Simulation summary

[ωB97M-V/C-PCM//B3LYP-D4 with no outer waters] anation of aqueous [SnCl₂(H₂O)₄]²⁺ by Cl⁻ yielding [SnCl₃(H₂O)₃]⁺ + H₂O (remark: the same calculation in ωB97M-V/SMD missed its lab check): log10 of the complex formation constant at 25 °C = 21.4